{"formula": "Cs2AgCrCl6", "sg": "P-3m1, trigonal", "xc": "PBE", "harmonic average of the effective mass of holes over crystal directions [m_0]": 3.457, "G_Hill [GPa]": 4.17, "E_VRH [GPa]": 10.88, "elastic constant C11 [GPa]": 19.74, "elastic constant C12 [GPa]": 6.42, "elastic constant C13 [GPa]": 1.40}
{"formula": "CdZnTe2", "sg": "R3m", "case": "+2% biaxial strain in the (0001) plane, other dimensions held", "xc": "PBE+rVV10L", "harmonic average of the effective mass of holes over crystal directions [m_0]": 0.161}
{"formula": "rock-salt PbSe", "sg": "Fm-3m", "case": "+1.6% biaxial strain in the (001) plane, other dimensions held", "measured": "unstrained PbSe (halite, Fm-3m): hole mass = 0.34 m_e", "xc": "PW91", "harmonic average of the effective mass of holes over crystal directions [m_0]": 0.141, "strain energy [meV atom⁻¹]": 5.902, "average in-plane stress (tensile positive) [GPa]": 1.918}
{"formula": "ZnGeTi2O6", "sg": "R3", "case": "-1% biaxial strain in the (0001) plane", "xc": "PBEsol", "harmonic average of the effective mass of holes over crystal directions [m_0]": 6.009}
{"formula": "SnZnO2", "sg": "P4mm, tetragonal", "case": "at 4.5 GPa", "xc": "optB88-vdW+U", "harmonic average of the effective mass of holes over crystal directions [m_0]": 0.562}
{"formula": "ordered AlAs0.4Sb0.6", "sg": "I-4m2, tetragonal", "xc": "PBEsol", "harmonic average of the effective mass of holes over crystal directions [m_0]": 0.185, "G_Hill [GPa]": 32.04, "E_VRH [GPa]": 81.58, "elastic constant C11 [GPa]": 109.2, "elastic constant C12 [GPa]": 25.90}
{"formula": "rutile ZnF2", "sg": "P4_2/mnm, tetragonal", "xc": "PBEsol", "remark": "doubtful", "harmonic average of the effective mass of holes over crystal directions [m_0]": 3.017}
{"formula": "In2Ga6Se5S3", "sg": "P3m1, trigonal", "xc": "LDA", "harmonic average of the effective mass of holes over crystal directions [m_0]": 0.203}